Compound; Case; Method; Quadrupole coupling constant e²qQ/h of ⁷⁵As [MHz]; Local spin population from Voronoi analysis [electrons]
GaAs (gallium monoarsenide); boron-vacancy pair (B(Ga)–V(Ga)), charge -1, spin 1, about Cs symmetry, nucleus: As with 4 Ga at 2.45 to 2.48 Å, 4.07 Å from the atom with the most spin, mean of 2 alike; DD-PBE0 on HSE06 geometries; 11.7; 0.042